First-principles data

DFT-r2SCAN predicts that Ag2BAsS4 (Pmn21, no. 31) has an electrons per atom (filled shells, S 3p) of 4.5 and a band centre from the valence band top (filled shells, S 3p) of -3.52 eV.

r2SCAN+rVV10 predicts that C24H32N4O6 (P-1, no. 2) has an electrons per atom (filled shells, C 2p) of 2.8, a band centre from the valence band top (filled shells, C 2p) of -4.60 eV, an electrons per atom (filled shells, H 1s) of 0.7, a band centre from the valence band top (filled shells, H 1s) of -5.02 eV, an electrons per atom (filled shells, O 2p) of 4.7 and a band centre from the valence band top (filled shells, O 2p) of -3.01 eV.